DFT results

At the r2SCAN meta-GGA level, the (10-10) surface of Pd3Ni3Ge2Si (P-62m) (16.1 Å film) shows a vacuum work function of 4.7 eV. According to mBEEF, a (100)-oriented CuMgBaAs2 surface (I-4m2) (thickness t = 8.4 Å) has a vacuum work function of 3.4 eV. According to r2SCAN meta-GGA, a (110)-oriented Al2Ni2PtRu surface (P4mm) (thickness t = 3.9 Å) has a vacuum work function of 4.9 eV. According to r2SCAN meta-GGA, the (100) surface of Rh3Ni (I4/mmm) (7.4 Å film) (remark: doubtful) has a vacuum work function of 4.9 eV. At the rev-vdW-DF2 level, a (10-10)-oriented Sn5Mg surface (P-62m) (thickness t = 4.9 Å) shows a vacuum work function of 4.2 eV. According to r2SCAN meta-GGA, a (100)-oriented In3Ru surface (P4_2/mnm) (thickness t = 10.5 Å) has a vacuum work function of 4.1 eV. According to DFT-LDA, the (110) surface of Sr4ZnIn3 (P4/mmm) (11.1 Å film) has a vacuum work function of 2.1 eV. According to WC, a (001)-oriented Pd5Pt2 surface (C2/m) (thickness t = 6.1 Å) has a vacuum work function of 4.7 eV. According to GGA-PBEsol, a (010)-oriented TiZr2HfN4 surface (C2/m) (thickness t = 7.9 Å) has a vacuum work function of 3.2 eV. According to BLYP+D3(BJ), a (010)-oriented CaAs2 surface (P2_1/m) (thickness t = 3.8 Å) has a vacuum work function of 3.5 eV. At the optPBE-vdW level, a substitutional silicon impurity at the gallium site (next to 1 In, 1 S and 2 Se) in a sheet of Ga3InSe3S (substituted fraction x = 1/12) (remark: doubtful) shows a vacuum work function of 4.1 eV. At the GGA-PBEsol level, a (100)-oriented AlVO3 surface (P2_1/m) (thickness t = 9.8 Å) (remark: not the ground state) shows a vacuum work function of 4.6 eV. At the r2SCAN meta-GGA level, a (010)-oriented BiInMg surface (Pnma) (thickness t = 10.0 Å) shows a vacuum work function of 3.7 eV. According to r2SCAN meta-GGA, a (110)-oriented La4SbSe2S surface (Imma) (thickness t = 12.2 Å) has a vacuum work function of 2.6 eV. According to HSE12s, a (11-20)-oriented Pt3Co surface (R-3m) (thickness t = 8.2 Å) has a vacuum work function of 4.8 eV. According to GGA-PBEsol, a (100)-oriented MoV5 surface (Cmmm) (thickness t = 6.3 Å) has a vacuum work function of 4.9 eV. At the BEEF-vdW level, a 2D sheet of Ta2NiSe6 (C2/m) (1-layer-thick film) shows a vacuum work function of 5.4 eV. According to HSE06 hybrid DFT, a (100)-oriented PtLaGe3 surface (I4mm) (thickness t = 6.7 Å) has a vacuum work function of 4.0 eV. According to GGA-PBEsol, a (110)-oriented Al3CuAg3 surface (I4mm) (thickness t = 10.5 Å) (remark: doubtful: the k-mesh, or the interpolation on it, may be too coarse) has a vacuum work function of 4.5 eV. At the vdW-DF3-opt2 level, a (010)-oriented AlAgSr2 surface (P2_1/m) (thickness t = 7.0 Å) shows a vacuum work function of 3.0 eV. At the r2SCAN meta-GGA level, the (11-20) surface of NbAu2 (P6/mmm) (9.2 Å film) shows a vacuum work function of 5.0 eV. At the HSE06 hybrid DFT level, a (001)-oriented GaAg6Au5 surface (Immm) (thickness t = 6.0 Å) (remark: doubtful) shows a vacuum work function of 4.5 eV. At the r2SCAN meta-GGA level, a (10-10)-oriented Ga4Pt2RhBa surface (R-3m) (thickness t = 3.7 Å) shows a vacuum work function of 3.8 eV. According to r²SCAN+SOC, a (110)-oriented ZnRhHfSc surface (P4mm) (thickness t = 4.6 Å) has a vacuum work function of 3.9 eV.